Computed values

At the r2SCAN level, Ta₄GaSi (I422) (in the Zr₄GaSi lattice) shows a product of resistivity and electron mean free path along the c direction of 10.61 10⁻¹⁶ Ω m².

According to r2SCAN, NbNiSn (P6₃/mmc) has a product of resistivity and electron mean free path along the c direction of 13.44 10⁻¹⁶ Ω m².